DFT results

Formula	Symmetry	Case	Functional	Remark	Result	expt.
LiSbSe2	P21/m	(010) surface, 8.6 Å film	PET-OMat-S+D3(BJ) (machine-learned potential)	doubtful	γ_surf 0.5 J m-2	-
ordered Ga₀.₅Al₀.₅Sb	R3m	-	LDA	-	calculated E_g 0.2 eV	-
In2Al3	P-1	-	PBE	-	V/N 22 A^3/atom	-
AlGa₂P₂As	Cm	(0 1 0) face, 7.8 Å thick	r2SCAN	-	CBM depth below vacuum 4.2 eV	-
Y2AlSi2	Immm	(100) surface, 12.2 Å film	PBEsol	doubtful: it includes the strain energy of another functional's geometry	γ_surf 1.6 J m-2	-
SnHfSSe₃	P3m1	substitutional bromine on the sulfur site (Br_S), 1 in every 4 substituted	LDA	-	calculated HOMO-LUMO energy gap ΔE_HL 0.000 eV	-
HfGeSnSiO₈	I4̄m2	-	r2SCAN	-	calculated E_g 1.5 eV	-
CdHgSeTe	R3m	-	PBE	-	lattice parameter along the a axis 4.552 Å; unit cell dimension c 22.29 Å	-
2H-MoS₂	-	substitutional phosphorus on the sulfur site (P_S), P doping level: 6.25%	TPSS	-	calculated maximum gap around the Fermi energy 0.443 eV; calculated HOMO-LUMO energy gap ΔE_HL 0.000 eV	-
Ga₂NbSc	-	(110) slab, t ≈ 8 Å, outermost Nb atoms replaced with Ta	optB88-vdW	-	calculated E_g 0.0 eV	-
γ-MoC	P6̄m2	-	r²SCAN+rVV10+SOC	-	mean density of states in a window of roughly ±0.4 eV centred on E_F 0.208 states/eV per atom	-
layered perovskite NiK₂F₄	-	-	r2SCAN	-	largest atomic spin magnetic moment 1.723 μB	ordered moment = 2 μB (NiK2F4 type, for Ni)
RuWO₄	Cmmm	(0 1 0) face, 3.4 Å thick	PBE	-	mean density of states in a window of roughly ±0.2 eV centred on E_F 1.076 states/eV per atom	-
GaTlS₂	P3m1	two-dimensional (2D) nanosheet, 1 ML	PBEsol+D3	doubtful: it includes the strain energy of another functional's geometry	E_f -0.4 eV/atom	-
Pt3Cd	Pm-3m	-	LDA	-	mean density of states in a window of roughly ±0.4 eV centred on E_F 0.823 states/eV per atom	-
MoTiN	Imma	-	MACE-MPA-0 (machine-learned potential)	-	V/N 12 A^3/atom	-